First-principles data

formula, symmetry, case, method, remark, result
platinum silicide (PtSi), Pnma, "freestanding (100) thin film (t = 1.12 nm), 16 atomic layers, Si termination top and bottom, bulk-truncated d12(Si–Pt) = 0.96 Å", RPBE on rescaled r2SCAN geometries, not checked against measurements, excess energy over the bulk crystal (0 K) 0.215 eV/atom; excess energy per nominal surface area (0 K) 1.26 J/m²
tantalum phosphide (TaP), I41md, "freestanding (100) thin film (t = 1.16 nm), 7 ML thick", PBEsol on rescaled r2SCAN geometries, not checked against measurements, excess energy over the bulk crystal (0 K) 0.516 eV/atom; excess energy per nominal surface area (0 K) 3.09 J/m²
CoSi2, Fm-3m, "free-standing 0.62 nm diameter [110] nanowire, 9 atoms per repeat, as Co3Si6", r2SCAN, "not checked against measurements; magnetic here, unlike the bulk, perhaps spuriously", excess energy over the bulk crystal (0 K) 1.090 eV/atom; excess energy per nominal surface area (0 K) 2.16 J/m²
Ag, Fm-3m, "freestanding (110) thin film (t = 0.73 nm), 5 ML thick", RPBE on rescaled r2SCAN geometries, not checked against measurements, excess energy over the bulk crystal (0 K) 0.205 eV/atom; excess energy per nominal surface area (0 K) 0.66 J/m²
CuAl2, I4/mcm, "free-standing 0.57 nm thick (110) film, 5 atomic layers, both faces Al-terminated and cut 1.35 Å above the next Al layer", r2SCAN, not checked against measurements, "excess energy over the bulk crystal (0 K, surplus atoms referred to Al metal) 0.353 eV/atom; excess energy per nominal surface area (0 K, surplus atoms referred to Al metal) 1.11 J/m²"
Ru, P63/mmc, "freestanding (11-20) thin film (t = 0.68 nm), 5 ML thick", RPBE on rescaled r2SCAN geometries, not checked against measurements, excess energy over the bulk crystal (0 K) 0.788 eV/atom; excess energy per nominal surface area (0 K) 3.09 J/m²
NbSi2, P6222, "free-standing 0.37 nm thick (10-10) film, 5 atomic layers, both faces Si-terminated and cut 0.66 Å above the next Si layer", RPBE on rescaled r2SCAN geometries, not checked against measurements, "excess energy over the bulk crystal (0 K, surplus atoms referred to diamond Si) 0.732 eV/atom; excess energy per nominal surface area (0 K, surplus atoms referred to diamond Si) 1.46 J/m²"
ruthenium silicide (Ru2Si), Pnma, "freestanding nanowire (growth direction [001], diameter 0.45 nm), 9-atom Ru6Si3 repeat unit", r2SCAN, "not checked against measurements; partly reconstructed from the ideal cut; magnetic here, unlike the bulk, perhaps spuriously", excess energy over the bulk crystal (0 K) 1.907 eV/atom; excess energy per nominal surface area (0 K) 2.63 J/m²
zirconium nitride (ZrN), Fm-3m, "freestanding (100) thin film (t = 0.46 nm), 2 ML thick", RPBE on rescaled r2SCAN geometries, not checked against measurements, excess energy over the bulk crystal (0 K) 0.404 eV/atom; excess energy per nominal surface area (0 K) 1.22 J/m²
tantalum nitride (TaN), P-6m2, "freestanding (10-10) thin film (t = 0.51 nm), 4 atomic planes, top and bottom surfaces differ, upper one terminated by Ta", r2SCAN, not checked against measurements, excess energy over the bulk crystal (0 K) 0.797 eV/atom; excess energy per nominal surface area (0 K) 3.01 J/m²
Cu, Fm-3m, "freestanding (100) thin film (t = 1.43 nm), 8 ML thick", r2SCAN, not checked against measurements, excess energy over the bulk crystal (0 K) 0.170 eV/atom; excess energy per nominal surface area (0 K) 1.70 J/m²
Ni-Al compound NiAl, Pm-3m, "freestanding (100) thin film (t = 1.86 nm), 13 atomic planes thick, aluminum outermost on each side", r2SCAN, not checked against measurements, "excess energy over the bulk crystal (0 K, surplus atoms referred to Al metal) 0.117 eV/atom; excess energy per nominal surface area (0 K, surplus atoms referred to Al metal) 1.49 J/m²"
cobalt silicide (CoSi), P213, "freestanding nanowire (growth direction [100], diameter 1.08 nm), 38-atom Co19Si19 repeat unit", RPBE on rescaled r2SCAN geometries, not checked against measurements, excess energy over the bulk crystal (0 K) 0.495 eV/atom; excess energy per nominal surface area (0 K) 1.96 J/m²
Co-Al compound CoAl, Pm-3m, "freestanding (111) thin film (t = 1.22 nm), 15 atomic planes thick, aluminum outermost on each side", PBEsol, not checked against measurements, "excess energy over the bulk crystal (0 K, surplus atoms referred to Al metal) 0.227 eV/atom; excess energy per nominal surface area (0 K, surplus atoms referred to Al metal) 1.97 J/m²"
Os, P63/mmc, "free-standing 4.1 nm thick (0001) film, 19 atomic layers", PBEsol on rescaled r2SCAN geometries, not checked against measurements, excess energy over the bulk crystal (0 K) 0.143 eV/atom; excess energy per nominal surface area (0 K) 3.38 J/m²
tungsten silicide (WSi2), I4/mmm, "freestanding (110) thin film (t = 0.45 nm), 2 ML thick", RPBE on rescaled r2SCAN geometries, not checked against measurements, excess energy over the bulk crystal (0 K) 0.783 eV/atom; excess energy per nominal surface area (0 K) 2.08 J/m²